Computed values

Task: estimate the PBEsol result for La2Pt2SbAs [C2/m] (remark: doubtful: the cell and its end members may not have kept one structure).
Answer: mixing energy relative to LaPtAs and LaPtSb in the P63/mmc structure 6.454 meV atom⁻¹